DFT results

1. BaNi2Ge [R-3m, #166], Ag_Ni center, substitution level 1/16: r²SCAN density of states N(E) averaged over approximately EF ± 0.4 eV 0.642 states/eV per atom
2. V4CrFe3 [P4/mmm], neutral Fe vacancy (8-fold site), 32-atom cell: LDA density of states N(E) averaged over approximately EF ± 0.4 eV 1.256 states/eV per atom, spin polarization around the Fermi energy 4.16 %, maximum spin magnetic moment on a single atom 0.472 μ_B
3. TiSiNbGe3 [C2, #5], Si_Nb (q = 0) center, supercell of 36 atoms: rev-vdW-DF2 density of states N(E) averaged over approximately EF ± 0.4 eV 0.386 states/eV per atom
4. SnWMoSe6 [Cm]: SOGGA density of states N(E) averaged over approximately EF ± 0.4 eV 0.285 states/eV per atom
5. Sc2Rh4ZnIn [C2/m, #12]: r²SCAN density of states N(E) averaged over approximately EF ± 0.4 eV 0.330 states/eV per atom
6. D019 Ti3In [P63/mmc], Hg substituting for In, 1 in 6: HSE06 (remark: doubtful: the average over energy may be far from the value at the Fermi level itself, and can even change the other way) density of states N(E) averaged over approximately EF ± 0.4 eV 0.745 states/eV per atom
7. Ti3NiAgAl [I4/mmm, #139]: optB86b-vdW density of states N(E) averaged over approximately EF ± 0.4 eV 1.048 states/eV per atom
8. YB4 [P4/mbm], Sc substituting for Y, 1 in 8: optB88-vdW density of states N(E) averaged over approximately EF ± 0.4 eV 0.120 states/eV per atom
9. TiTa2W5 [I4/mmm, #139]: PBEsol density of states N(E) averaged over approximately EF ± 0.4 eV 0.816 states/eV per atom
10. K2HfNbO6 [Fm-3m], Cs substituting for K, 1 in 8: HISS density of states N(E) averaged over approximately EF ± 0.4 eV 0.422 states/eV per atom
11. Fe3Co2Pt7Ni2 [P4/mmm]: HSE06 density of states N(E) averaged over approximately EF ± 0.4 eV 0.406 states/eV per atom, spin polarization around the Fermi energy -49.07 %, maximum spin magnetic moment on a single atom 3.552 μ_B
12. Sn3Ge2 [Cm], Si substituting for Ge (next to 4 Ge and 4 Sn), 25% Si: PBEsol density of states N(E) averaged over approximately EF ± 0.4 eV 0.449 states/eV per atom
13. epsilon-dititanium nitride [P4_2/mnm, #136], Sr_Ti center, substitution level 1/16: r²SCAN density of states N(E) averaged over approximately EF ± 0.4 eV 0.552 states/eV per atom
14. Pd2MnTe4 [I4_1/amd, #141], Se_Te center, substitution level 1/16: PBEsol density of states N(E) averaged over approximately EF ± 0.4 eV 0.656 states/eV per atom, spin polarization around the Fermi energy -11.66 %, total magnetic moment per cell 10.23 μ_B, maximum spin magnetic moment on a single atom 3.164 μ_B
15. MgSc2Zn [P4mm, #99], Al_Zn center, substitution level 1/8: PBEsol density of states N(E) averaged over approximately EF ± 0.4 eV 0.960 states/eV per atom
16. PtAu2Sn3 [R-3c, #167], Ga_Sn center, substitution level 1/12: r2SCAN+SOC density of states N(E) averaged over approximately EF ± 0.4 eV 0.364 states/eV per atom